Crystal; Space group; System; Method; Remark; Result
gas-phase dissociative electron attachment e⁻ + SeEtCl → SeEt + Cl⁻; -; -; CCSD(T)//ωB97X-D3(BJ); not checked against measurements; thermodynamic threshold (T = 0 K) -0.88 eV
a-In-Ga-O (cation ratio In:Ga = 1:5); -; "O vacancy (charge +1; the missing O was bonded to 3 Ga; nearest metals Ga at 1.8 Å, Ga at 2.2 Å, Ga at 2.2 Å, Ga at 2.7 Å and Ga at 3.4 Å)"; HSE06; "not checked against measurements; a learned potential made the glass"; energy relative to the average of the states with one more and one fewer electron (positive means this form is never stable) 0.87 eV
β-ZrF4 (-111) surface; -; ligand transfer F* + Si(CH3)4 → CH3* + SiF(CH3)3, which hands CH3 to a top Zr atom (originally bonded to 6 F), 1.80 nm² supercell; rev-vdW-DF2//r²SCAN+rVV10; not checked against measurements; "adsorption energy of the unreacted molecule (negative = exothermic) -0.39 eV; energy of the separated products relative to the separated reactants 0.87 eV; final-state energy before desorption, relative to the separated reactants 0.17 eV; product desorption energy 0.70 eV"
gaseous As(NH2); -; name: amidoarsenic; CCSD(T)//ωB97X-D3(BJ); "not checked against measurements; a ground state's spin is unsure"; "IP_vert 7.77 eV; first adiabatic ionization energy 7.49 eV; electron affinity (vertical) 0.64 eV; adiabatic EA 0.71 eV"
Ta2N; P-31m; r2SCAN structure; PBEsol; -; "(ρ₀λ)_a, constant mean free path 22.3 ×10⁻¹⁶ Ω m²; (ρ₀λ)_c, constant mean free path 10.4 ×10⁻¹⁶ Ω m²; ρ×λ figure of merit (constant mean free path, from the isotropic average of the conductivity tensor) 16.1 ×10⁻¹⁶ Ω m²"
low-cristobalite SiO2(101) with 4.9 single silanol groups per square nanometre; -; reaction O-H* + BBr3 → O-BBr2* + HBr (first ligand exchange), 1.63 nm² supercell; transition-state theory on ωB97M-V//r²SCAN+rVV10 with a CCSD(T) cluster correction; r2SCAN+rVV10 missed its lab check on barriers; "log10 of the number of barrier crossings per second per free site from the gas at 1 Torr, 200 °C 4.4; log10 of the number of barrier crossings per second per free site from the gas at 1 Torr, 300 °C 3.6; log10 of the number of barrier crossings per second per free site from the gas at 1 Torr, 400 °C 3.1; log k (base 10, s⁻¹) referenced to the adsorbed state, T = 100 °C 8.1; log k (base 10, s⁻¹) referenced to the adsorbed state, T = 200 °C 9.0; log k (base 10, s⁻¹) referenced to the adsorbed state, T = 300 °C 9.6"
gaseous GaH3(CO); -; -; PBE0-D3(BJ); -; "molecular dipole moment 1.78 D; HOMO eigenvalue -8.34 eV; calculated E_LUMO − E_HOMO 6.46 eV; zero-point vibrational energy 70.9 kJ/mol; S°(298 K) 298 J/(mol K); harmonic frequency of the mode with the highest IR intensity 1960 cm^-1"
an O vacancy in amorphous InGaZnO4 (cooled at 3 K/ps); -; 168-atom sample no. 8; r2SCAN; "a learned potential made the glass; not checked against measurements; the RPA puts such levels lower in energy; corrected for the glass's own relaxation"; EC − ε(+2/0) with each charge state at its lowest-energy site -0.45 eV